Computed values

When Sc6Te2S (space group P21/c) is calculated with DFT (r2SCAN), the density is 4.53 g/cm³, the energy above competing phases is 61 meV/atom, the cohesive energy is 4.55 eV/atom and the states at Fermi level is 0.76 per eV per atom.